DFT results

Calculations on N_O-N_O in zircon-type ZrSiO₄ (charge +1, spin 1/2, about C1 symmetry, nucleus: Zr with 7 O at 2.10 to 2.29 Å and 1 N at 2.43 Å, 3.3 Å from the atom with the most spin) with r²SCAN on HSE06 geometries (remark: a lower, rearranged state exists) yield a ⁹¹Zr nuclear quadrupole coupling constant (NQCC) of -29.7 MHz and a Voronoi spin population of the atom of 0.032 electrons.
Calculations on Co(tmeda) adsorbed on Al/Co-terminated CoAl(110) precovered with 5.5 AlCl per nm² (0.91 nm² cell, tmeda: tetramethylethylenediamine) with rev-vdW-DF2 (remark: this method missed its lab check on clean surfaces; an adsorbed state may be short-lived) yield a formation energy ΔEf with respect to solid cobalt and gaseous CH₄, NH₃ and H₂ of 5.22 eV.
With hybrid DFT (HSE06), we obtain for B on C's site next to Mg on Si's site in 4H-SiC [P63mc] (4H polytype, charge -2, spin 1/2, on the quasi-cubic site of C and the quasi-cubic site of Si, about C3v symmetry, nucleus: Si with 1 B at 1.89 Å and 3 C at 1.89 to 1.92 Å, 1.89 Å from the atom with the most spin, mean of 3 alike) (remark: the isotropic part lacks core polarization) an isotropic ²⁹Si hyperfine parameter A_iso of 29.2 MHz and a ²⁹Si anisotropic hyperfine parameter b (with A∥ = a + 2b) of 1.49 MHz.
With rev-vdW-DF2, we obtain for the band of the Si-O stretch of OH bonded to Hf and Si (one mode per cell) at the reacting site after the step Hf-O-H* + InMe3 → Hf-O-InMe2* + CH4 (earlier: HfCl4 binds at O-H and loses Cl as HCl, then H2O replaces the grafted group's Cl with OH, releasing HCl (three times)) on alpha-cristobalite SiO₂ (101) surface carrying 4.9 × 10¹⁴ single silanols/cm² (1.6 nm² surface cell) (remark: not checked against measurements; the product may have lower forms) a per-cell infrared absorption intensity for light polarized normal to the surface of 34 km/mol.